Compound & Symmetry & Theory & Remark & Theoretical minimum direct band gap [eV] \\
\hline
Zn2GeTe4 & #82 & vdW-DF3-opt2 & doubtful: the gap is so narrow that the bands may be crossed or inverted & 0.253 \\